DFT results

Na_Zn–Na_Zn in B4 zinc(II) oxide (charge -1, spin 1/2, about Cs symmetry, nucleus: Na with 4 O at 2.14 to 2.27 Å, part of the defect, 2.27 Å from the atom with the most spin) was studied in r2SCAN on HSE06 geometries, where its C_Q(²³Na) equals 3.31 MHz and its net spin within the atom's Voronoi cell equals 0.000 electrons. Within PBEsol on HSE06 geometries, Zr on Si's site next to interstitial Na in α-quartz SiO2 (P3221) (charge 0, spin 1/2, about C1 symmetry, nucleus: Na with 6 O at 2.14 to 2.47 Å, part of the defect, 3.16 Å from the atom with the most spin) (remark: this charge is never the stable one; the sign means little, as η is near 1) is found to have a C_Q(²³Na) of 5.05 MHz.